DFT results

DFT (PBE) gives a neutral N interstitial in RbC2N3 (Pbcm) (24-atom cell) a net magnetic moment of the simulation cell (spin only) of 1 μB and a largest on-site spin moment of 0.297 μB.
DFT (PBEsol) gives nitrogen at the oxygen position (site 1 of 3) in Ti3SnO8 (Immm) (3.12% N) a net magnetic moment of the simulation cell (spin only) of 1 μB and a largest on-site spin moment of 0.566 μB.
DFT (PBEsol) predicts that zirconium at the scandium position in NaScO2 (I41/amd) (1 in 8) (remark: doubtful) has a net magnetic moment of the simulation cell (spin only) of 0.333 μB and a largest on-site spin moment of 0.086 μB.
PBE+D3(BJ) gives Bi substituting for W in WMoO4 (P-6m2) (1 in 4) (remark: doubtful) a net magnetic moment of the simulation cell (spin only) of 0.318 μB and a largest on-site spin moment of 0.032 μB.
DFT (PBE) gives Cd substituting for Na in NaCrO2 (C2/m) (1 in 8) a net magnetic moment of the simulation cell (spin only) of 1.001 μB and a largest on-site spin moment of 2.872 μB.
DFT (PBEsol) predicts that a neutral cesium monovacancy (site 2 of 2) in Cs3HF2 (Immm) (30-atom cell) has a net magnetic moment of the simulation cell (spin only) of 0.999 μB and a largest on-site spin moment of 0.082 μB.
DFT (PBEsol) predicts that a neutral arsenic interstitial in ordered Ga0.5Al0.5P0.5As0.5 (Pmm2) (32-atom cell) has a net magnetic moment of the simulation cell (spin only) of 0.926 μB and a largest on-site spin moment of 0.135 μB.
DFT (LDA) predicts that sulfur at the arsenic position in wurtzite AlAs (P63mc) (1 in 18) (remark: doubtful) has a net magnetic moment of the simulation cell (spin only) of 0.000 μB and a largest on-site spin moment of 0.000 μB.
DFT (LDA) gives neutral interstitial fluorine in SiO2 (C2221) (36-atom cell) a net magnetic moment of the simulation cell (spin only) of 1 μB and a largest on-site spin moment of 0.305 μB.
DFT (r2SCAN) gives a neutral silicon monovacancy in β-SiC (32-atom cell) a net magnetic moment of the simulation cell (spin only) of 2 μB and a largest on-site spin moment of 0.247 μB.
DFT (PBEsol) predicts that a neutral phosphorus monovacancy in AlPO4 (I-4) (under -1% of biaxial strain in the (001) plane, 48-atom cell) has a net magnetic moment of the simulation cell (spin only) of 5 μB.
DFT (PBEsol) predicts that copper at the zinc position (site 5 of 5) in ZnS (Cm) (1 in 15) (remark: doubtful) has a net magnetic moment of the simulation cell (spin only) of 0.003 μB and a largest on-site spin moment of 0.003 μB.
DFT (r2SCAN) predicts that Ge substituting for In (next to 4 P) in In2Al3P4As (R3m) (1 in 8) (remark: doubtful: the moment doesn't fit the electron count, so bands are partly filled on this k-mesh) has a net magnetic moment of the simulation cell (spin only) of 0.700 μB and a largest on-site spin moment of 0.104 μB.
PBE0 gives lead at the indium position in ordered In0.5Al0.5As0.5Sb0.5 (P3m1) (1 in 9) a net magnetic moment of the simulation cell (spin only) of 1 μB and a largest on-site spin moment of 0.037 μB.
DFT (PBEsol) predicts that a neutral Ni vacancy in Na5NiSO2 (P4/mmm) (36-atom cell) has a net magnetic moment of the simulation cell (spin only) of 3.863 μB and a largest on-site spin moment of 0.938 μB.
DFT (PBEsol) predicts that Sb substituting for S in Mg4SSe3 (Pm) (1 in 4) has a net magnetic moment of the simulation cell (spin only) of 1 μB and a largest on-site spin moment of 0.261 μB.
PBE+D3 gives phosphorus at the selenium position (next to 3 Bi and 3 Sb) in BiSb3Se3Te3 (Cm) (1 in 9) (remark: doubtful) a net magnetic moment of the simulation cell (spin only) of 0.004 μB and a largest on-site spin moment of 0.001 μB.
DFT (PBEsol) gives bismuth at the germanium position in GeSi2 (P-3m1) (under +1% of biaxial strain in the (0001) plane ({111} on the underlying cubic axes), 1 in 8) (remark: doubtful) a net magnetic moment of the simulation cell (spin only) of 0.306 μB and a largest on-site spin moment of 0.009 μB.
WC gives bismuth at the silicon position (11-fold site) in Fe3Al2Si3 (P-1) (1 in 12) a net magnetic moment of the simulation cell (spin only) of 1 μB and a largest on-site spin moment of 0.367 μB.
r²SCAN+D4 predicts that a neutral Zn vacancy (next to 4 Te) in Zn4SeTe3 (P-4m2) (32-atom cell) (remark: doubtful: the moment doesn't fit the electron count, so bands are partly filled on this k-mesh) has a net magnetic moment of the simulation cell (spin only) of 0.584 μB and a largest on-site spin moment of 0.044 μB.
DFT (PBEsol) gives a neutral oxygen monovacancy (site 2 of 3) in ordered Ba0.2Sr0.8O (Immm) (30-atom cell) (remark: doubtful: the moment doesn't fit the electron count, so bands are partly filled on this k-mesh) a net magnetic moment of the simulation cell (spin only) of 0.667 μB and a largest on-site spin moment of 0.019 μB.
WC predicts that indium at the tin position in Na6Sn2S7 (C2/c) (1 in 4) has a net magnetic moment of the simulation cell (spin only) of 0.985 μB and a largest on-site spin moment of 0.140 μB.
DFT (LDA) predicts that a neutral F vacancy in CaF2 (Fm-3m) (24-atom cell) has a net magnetic moment of the simulation cell (spin only) of 1 μB and a largest on-site spin moment of 0.267 μB.
DFT (r2SCAN) gives tin at the indium position in InF3 (R-3c) (1 in 8) (remark: doubtful) a net magnetic moment of the simulation cell (spin only) of 0.476 μB and a largest on-site spin moment of 0.189 μB.